{"compound": "Sn2Pd2VSc", "space_group": "#122", "method": "r²SCAN", "formation energy [eV per atom]": -0.54}
{"compound": "LaAs", "space_group": "#221", "lab value": "LaAs (NaCl structure, Fm-3m): formation enthalpy -73 kcal/mol, or -1.58 eV/atom", "method": "r2SCAN+rVV10", "formation energy [eV per atom]": -1.45}